Simulation summary

Within harmonic transition-state theory on r²SCAN+rVV10//rev-vdW-DF2, the reaction ScCp2Cl* → ScCp2* + Cl* on Al/Sc-terminated Al3Sc(111) precovered with 6.9 Cl per nm² (periodic surface cell of 2.03 square nanometres) (remark: the same calculation in rev-vdW-DF2 missed its lab check on clean surfaces' barriers; an adsorbed state may be short-lived; the barrier may be too high, as the path starts above the reactants' lowest state; may be too fast, as any rise to the separated fragments isn't counted) is found to have a base-10 logarithm of the forward reaction rate constant in s⁻¹ at 200 °C of 3.6, a base-10 logarithm of the forward reaction rate constant in s⁻¹ at 300 °C of 5.0 and a base-10 logarithm of the forward reaction rate constant in s⁻¹ at 400 °C of 5.9.
cyclo[CH2CH2CH2CH2CHCH]* → cyclo[CH2CH2CH2CHCHCH]* + H* on the Si-terminated hexagonal MoSi2(10-11) surface was studied in harmonic transition-state theory on rev-vdW-DF2 (remark: this method missed its lab check on barriers), where its base-10 logarithm of the forward reaction rate constant in s⁻¹ at 200 °C equals -0.6, its base-10 logarithm of the forward reaction rate constant in s⁻¹ at 300 °C equals 1.8, its base-10 logarithm of the forward reaction rate constant in s⁻¹ at 400 °C equals 3.5, its log₁₀(k_−1/s⁻¹), reverse step, per site with θ = 1 for each reacting adsorbate, T = 300 °C equals 4.4 and its log10 of the reactive sticking probability at 300 °C equals -4.4.
the surface reaction SiH2N(CH3)2(a) → SiHN(CH3)2(a) + H(a) on the Si termination of HfSi(210) (unit cell axes b < c < a) was studied in harmonic transition-state theory on optB88-vdW//rev-vdW-DF2 (remark: the same calculation in rev-vdW-DF2 missed its lab check on barriers), where its base-10 logarithm of the forward reaction rate constant in s⁻¹ at 200 °C equals 10.5, its base-10 logarithm of the forward reaction rate constant in s⁻¹ at 300 °C equals 11.0, its base-10 logarithm of the forward reaction rate constant in s⁻¹ at 400 °C equals 11.4 and its log₁₀(k_−1/s⁻¹), reverse step, per site with θ = 1 for each reacting adsorbate, T = 300 °C equals 10.9.
Within harmonic transition-state theory on optB88-vdW//rev-vdW-DF2, adsorbed Co(CO)3(NO) splitting into adsorbed Co(CO)3 and adsorbed NO on the Si-terminated (111) facet of CoSi2, precovered with 3.6 CO nm⁻² (periodic surface cell of 1.12 square nanometres) (remark: the same calculation in rev-vdW-DF2 missed its lab check on clean surfaces' barriers; the path may rise further; only an estimate, as no saddle converged; may be too fast, as any rise to the separated fragments isn't counted) is found to have a base-10 logarithm of the forward reaction rate constant in s⁻¹ at 200 °C of 3.9, a base-10 logarithm of the forward reaction rate constant in s⁻¹ at 300 °C of 5.4 and a base-10 logarithm of the forward reaction rate constant in s⁻¹ at 400 °C of 6.5.
the reaction N2* → 2 N* on Al-terminated D023-ZrAl3(110) was studied in harmonic transition-state theory on r²SCAN+rVV10//rev-vdW-DF2 (remark: the same calculation in rev-vdW-DF2 missed its lab check on barriers), where its base-10 logarithm of the forward reaction rate constant in s⁻¹ at 200 °C equals 10.3, its base-10 logarithm of the forward reaction rate constant in s⁻¹ at 300 °C equals 10.8, its base-10 logarithm of the forward reaction rate constant in s⁻¹ at 400 °C equals 11.2, its log₁₀(k_−1/s⁻¹), reverse step, per site with θ = 1 for each reacting adsorbate, T = 300 °C equals -10.7 and its log10 of the reactive sticking probability at 300 °C equals -0.7.
the reaction Ni(iPr-amd)2* → Ni(iPr-amd)* + iPr-amd* on Al/Ni-terminated NiAl(110) precovered with 12.2 Al per nm² (1.64 nm² cell, iPr-amd: N,N'-diisopropylacetamidinate) was studied in harmonic transition-state theory on rev-vdW-DF2 (remark: this method missed its lab check on clean surfaces' barriers; the surface itself rearranges; the saddle has no imaginary mode on a rigid slab; may be too fast, as any rise to the separated fragments isn't counted), where its base-10 logarithm of the forward reaction rate constant in s⁻¹ at 200 °C equals 10.1, its base-10 logarithm of the forward reaction rate constant in s⁻¹ at 300 °C equals 10.5 and its base-10 logarithm of the forward reaction rate constant in s⁻¹ at 400 °C equals 10.8.
the reaction IrO(Cp)* → Ir(Cp)* + O* on Ir(100) was studied in harmonic transition-state theory on optB88-vdW//rev-vdW-DF2 (remark: the same calculation in rev-vdW-DF2 missed its lab check on barriers; an adsorbate's ring lies on the surface, and has nearly left its metal), where its base-10 logarithm of the forward reaction rate constant in s⁻¹ at 200 °C equals 6.7, its base-10 logarithm of the forward reaction rate constant in s⁻¹ at 300 °C equals 7.7 and its base-10 logarithm of the forward reaction rate constant in s⁻¹ at 400 °C equals 8.4.
Within harmonic transition-state theory on r²SCAN+rVV10//rev-vdW-DF2, the reaction Si3H8* → SiH3SiHSiH3* + H* on Si-terminated PtSi(011) (axes b < a < c) precovered with 4.4 PF3 per nm² (periodic surface cell of 1.58 square nanometres) (remark: the same calculation in rev-vdW-DF2 missed its lab check on clean surfaces' barriers; the layer has a lower arrangement that the search missed; the search may have missed a lower arrangement of the layer; may be too fast, as any rise to the separated fragments isn't counted) is found to have a base-10 logarithm of the forward reaction rate constant in s⁻¹ at 200 °C of 10.5, a base-10 logarithm of the forward reaction rate constant in s⁻¹ at 300 °C of 10.6, a base-10 logarithm of the forward reaction rate constant in s⁻¹ at 400 °C of 10.6 and a log10 γ (reaction probability per gas-phase collision with the surface, no blocking by the layer, 300 °C) of -2.1.
Within harmonic transition-state theory on RPBE//rev-vdW-DF2, the reaction Rh(CH2CHCH)(CO)2* → Rh(CO)2* + CH2CHCH* on Rh(100) is found to have a base-10 logarithm of the forward reaction rate constant in s⁻¹ at 200 °C of 11.2, a base-10 logarithm of the forward reaction rate constant in s⁻¹ at 300 °C of 11.5, a base-10 logarithm of the forward reaction rate constant in s⁻¹ at 400 °C of 11.8 and a log₁₀(k_−1/s⁻¹), reverse step, per site with θ = 1 for each reacting adsorbate, T = 300 °C of 8.7.
the reaction MoO2(acac)2* → MoO(acac)2* + O* on Mo(110) precovered with 1.1 acac per nm² (1.75 nm² cell, acac: acetylacetonate) was studied in harmonic transition-state theory on r²SCAN+rVV10//rev-vdW-DF2 (remark: the same calculation in rev-vdW-DF2 missed its lab check on clean surfaces' barriers; the program warned about an electronic state; the saddle has no imaginary mode on a rigid slab; the search may have missed a lower arrangement of the layer; may be too fast, as any rise to the separated fragments isn't counted), where its base-10 logarithm of the forward reaction rate constant in s⁻¹ at 200 °C equals 7.9, its base-10 logarithm of the forward reaction rate constant in s⁻¹ at 300 °C equals 8.7 and its base-10 logarithm of the forward reaction rate constant in s⁻¹ at 400 °C equals 9.3.
the reaction Ti(CH3CH(CH2)O)(CH3CH(CH3)O)3* → Ti(CH3CH(CH3)O)3* + CH3CH(CH2)O* on Si/Ti-terminated Ti5Si3(0001) was studied in harmonic transition-state theory on r²SCAN+rVV10//rev-vdW-DF2 (remark: the same calculation in rev-vdW-DF2 missed its lab check on barriers; run without spin, with rev-vdW-DF2's change with spin added; the program warned about an electronic state; the barrier may be too low, as DFT didn't follow the whole path), where its base-10 logarithm of the forward reaction rate constant in s⁻¹ at 200 °C equals 9.6, its base-10 logarithm of the forward reaction rate constant in s⁻¹ at 300 °C equals 10.3, its base-10 logarithm of the forward reaction rate constant in s⁻¹ at 400 °C equals 10.7 and its log₁₀(k_−1/s⁻¹), reverse step, per site with θ = 1 for each reacting adsorbate, T = 300 °C equals 0.5.
Within harmonic transition-state theory on optB88-vdW//rev-vdW-DF2, the reaction cyclo[CCHCHCHCH]* → CHCHCHCHC* on Pt(111) (remark: the same calculation in rev-vdW-DF2 missed its lab check on barriers) is found to have a base-10 logarithm of the forward reaction rate constant in s⁻¹ at 200 °C of 0.7, a base-10 logarithm of the forward reaction rate constant in s⁻¹ at 300 °C of 3.0, a base-10 logarithm of the forward reaction rate constant in s⁻¹ at 400 °C of 4.5 and a log10 kr (s⁻¹) for the reverse reaction at 300 °C of -1.1.